Simulation summary

ωB97M-V/SMD//B3LYP-D4 predicts that the aqueous oxidation of the Si-Si bond of SiH2-SiH2 in the ring SiH2(SiH2)5 (a cluster model of amorphous silicon) by HO2⁻ (explicit solvation by 3 extra waters, 1 molar etchant, oxidation in more than one elementary step) (remark: this method missed its lab check; the change with temperature is unreliable) has an overall free-energy barrier ΔG‡ (80 °C, largest climb from the reactants or any earlier minimum) of 58.1 kJ/mol and a per-bond log10 TST rate (rate in s⁻¹) for 1 M etchant at T = 80 °C of 4.3. ωB97M-V/SMD//B3LYP-D4 gives the aqueous cleavage of the Si-Ge bond of SiHF2-GeH3 (a cluster model of SiGe) by OH⁻ (3 further explicit waters, etchant at 1 mol/L, associative path) (remark: this method missed its lab check; the change with temperature is unreliable; rough, as its top isn't a saddle; ωB97M-V's barriers for Ge and SiGe are far above those from measured etch rates) an overall free-energy barrier ΔG‡ (80 °C, largest climb from the reactants or any earlier minimum) of 47.7 kJ/mol and a per-bond log10 TST rate (rate in s⁻¹) for 1 M etchant at T = 80 °C of 5.8. ωB97M-V/SMD//B3LYP-D4 predicts that the aqueous cleavage of the Si-O bond of SiF3-OB(OH)3⁻ (a cluster model of borosilicate glass) by acid hydrolysis with H3O⁺ (3 extra explicit H2O, [etchant] = 1 M, associative pathway) (remark: this method missed its lab check; the change with temperature is unreliable) has an overall free-energy barrier ΔG‡ (80 °C, largest climb from the reactants or any earlier minimum) of 33.3 kJ/mol, a per-bond log10 TST rate (rate in s⁻¹) for 1 M etchant at T = 80 °C of 7.9, an overall free-energy barrier ΔG‡ (160 °C, largest climb from the reactants or any earlier minimum) of 51.1 kJ/mol and a per-bond log10 TST rate (rate in s⁻¹) for 1 M etchant at T = 160 °C of 6.8. ωB97M-V/SMD//B3LYP-D4 gives the aqueous cleavage of the Si-O bond of Si(OH)2F-OSiH3 (a cluster model of SiO2) by HCl (3 further explicit waters, etchant at 1 mol/L, its parts already together, direct path with no adduct) (remark: this method missed its lab check; the change with temperature is unreliable) an overall free-energy barrier ΔG‡ (80 °C, largest climb from the reactants or any earlier minimum) of 93.4 kJ/mol and a lg(k/s⁻¹) per bond from Eyring theory at 80 °C and c(preassociated etchant) = 1 mol/L of -0.9. ωB97M-V/SMD//B3LYP-D4 predicts that the reaction of the OH⁻ ion with GeH(SiH3)2-H (a cluster model of SiGe) in water that breaks the Ge-H bond (extra explicit H2O: 3, etchant: 1 mol/L, pathway: direct, no adduct) (remark: this method missed its lab check; the change with temperature is unreliable; ωB97M-V's barriers for Ge and SiGe are far above those from measured etch rates) has an overall free-energy barrier ΔG‡ (80 °C, largest climb from the reactants or any earlier minimum) of 134.6 kJ/mol and a per-bond log10 TST rate (rate in s⁻¹) for 1 M etchant at T = 80 °C of -7.0. ωB97M-V/SMD//B3LYP-D4 gives the aqueous oxidation of the Si-Si bond of SiH2(OH)-SiH2SiH3 (a cluster model of silicon) by peracetic acid (3 further explicit waters, etchant at 1 mol/L, multistep oxidation) (remark: this method missed its lab check; the change with temperature is unreliable) an overall free-energy barrier ΔG‡ (80 °C, largest climb from the reactants or any earlier minimum) of 96.7 kJ/mol and a per-bond log10 TST rate (rate in s⁻¹) for 1 M etchant at T = 80 °C of -1.4. ωB97M-V/SMD//B3LYP-D4 predicts that the aqueous cleavage of the Si-N bond of Si(NH2)3-NHCH3 (a cluster model of SiCN) by HF with H3O⁺ (3 further explicit waters, etchant at 1 mol/L, its parts already together, associative path) (remark: this method missed its lab check; the change with temperature is unreliable; probably overstates the barrier, as another protonated group would leave first; ωB97M-V's Si-N barriers are far below those from measured etch rates) has an overall free-energy barrier ΔG‡ (80 °C, largest climb from the reactants or any earlier minimum) of 39.9 kJ/mol and a lg(k/s⁻¹) per bond from Eyring theory at 80 °C and c(preassociated etchant) = 1 mol/L of 7.0. ωB97M-V/SMD//B3LYP-D4 gives the cleavage of the Si–N bond by HF in water for the Si(NH2)3-NHSi(CH3)3 cluster model of SiCN (3 extra explicit H2O, [etchant] = 1 M, associative pathway) (remark: this method missed its lab check; the change with temperature is unreliable; probably overstates the barrier, as another protonated group would leave first; ωB97M-V's Si-N barriers are far below those from measured etch rates) an overall free-energy barrier ΔG‡ (80 °C, largest climb from the reactants or any earlier minimum) of 55.9 kJ/mol and a per-bond log10 TST rate (rate in s⁻¹) for 1 M etchant at T = 80 °C of 4.6. ωB97M-V/SMD//B3LYP-D4 predicts that Si–Si bond cleavage in Si(GeH3)(SiH3)(OH)-SiH3 (SiGe cluster model) by H2O in aqueous solution (extra explicit H2O: 3, medium: pure water, mechanism: direct with no adduct) (remark: this method missed its lab check; the change with temperature is unreliable) has an overall free-energy barrier ΔG‡ (80 °C, largest climb from the reactants or any earlier minimum) of 117.3 kJ/mol, a per-bond log10 TST rate (rate in s⁻¹) in water alone at T = 80 °C of -4.5, an overall free-energy barrier ΔG‡ (160 °C, largest climb from the reactants or any earlier minimum) of 131.1 kJ/mol and a per-bond log10 TST rate (rate in s⁻¹) in water alone at T = 160 °C of -2.9. ωB97M-V/SMD//B3LYP-D4 predicts that Sn-O bond breaking (Sn-oxo resist model cluster: Sn(OH)3-OSn(OH)2CH3, reagent: H3PO4, solvent: water) (3 added explicit waters, c(etchant) = 1 mol/L, via initial addition of the new group to the metal) (remark: this method missed its lab check; the change with temperature is unreliable; rough, as its top isn't a saddle; the metal has fewer neighbors than in many solids, so may react far more easily than its film; the metal may hold too few waters; ωB97M-V's barriers on metals are below measured ones; forms with a further bridge, which can be much lower, were left out) has an overall free-energy barrier ΔG‡ (80 °C, largest climb from the reactants or any earlier minimum) of 52.6 kJ/mol, a per-bond log10 TST rate (rate in s⁻¹) for 1 M etchant at T = 80 °C of 5.1, an overall free-energy barrier ΔG‡ (160 °C, largest climb from the reactants or any earlier minimum) of 53.4 kJ/mol and a per-bond log10 TST rate (rate in s⁻¹) for 1 M etchant at T = 160 °C of 6.5. ωB97M-V/SMD//B3LYP-D4 predicts that the aqueous cleavage of the Si-O bond of Si(OSiH3)(OH)F-OSiH3 (a cluster model of SiO2) by HF2⁻ (3 further explicit waters, etchant at 1 mol/L, associative path) (remark: this method missed its lab check; the change with temperature is unreliable) has an overall free-energy barrier ΔG‡ (80 °C, largest climb from the reactants or any earlier minimum) of 53.0 kJ/mol and a per-bond log10 TST rate (rate in s⁻¹) for 1 M etchant at T = 80 °C of 5.0. ωB97M-V/SMD//B3LYP-D4 predicts that the aqueous cleavage of the Si-Si bond of SiHF2-SiH3 (a cluster model of silicon) by OH⁻ (3 further explicit waters, etchant at 1 mol/L, associative path) (remark: this method missed its lab check; the change with temperature is unreliable) has an overall free-energy barrier ΔG‡ (80 °C, largest climb from the reactants or any earlier minimum) of 46.1 kJ/mol and a per-bond log10 TST rate (rate in s⁻¹) for 1 M etchant at T = 80 °C of 6.0.